Within r²SCAN+U, Tutton's salt Cs2Ni(SO4)2·6H2O is found to have a number of 5p electrons per cesium atom in filled states of 6.0, a Cs 5p-band center vs. VBM (occupied states) of -5.82 eV, a number of 3d electrons per nickel atom in filled states of 8.2, a Ni 3d-band center vs. VBM (occupied states) of -1.81 eV, a number of 1s electrons per hydrogen atom in filled states of 0.4 and a H 1s-band center vs. VBM (occupied states) of -7.08 eV.